First-principles data

Al(C2H5)I/Al3Ta(110) (Al-terminated) / rev-vdW-DF2 / smallest bond length between Al of the adsorbate and Ta of the surface 2.69 Å / minimum Al(ads)-Al(surf) bond distance 2.92 Å / smallest bond length between I of the adsorbate and Al of the surface 2.81 Å / aluminum–carbon bond length in the adsorbate 1.99 Å / r_max(C–H), adsorbate-internal bonds 1.11 Å / C-C bond length of the adsorbed species 1.54 Å